LAK ΔSCF on r²SCAN geometries run on m-HfO2(010) clad between W(110) electrode layers, W atom (bonded to 10 W at 2.65 to 3.15 Å and 1 Hf at 3.15 Å; 3.8 Å from the defect's centre; in the electrode's outer plane) at N on O's site (1.5 Å outside the electrode's outer plane) in a stack (remark: atoms' shifts narrowly missed their lab check; one small model of the interface; atoms move off their sites) finished: E_B(W 4f, with defect) − E_B(W 4f, same atom without defect) = -0.53 eV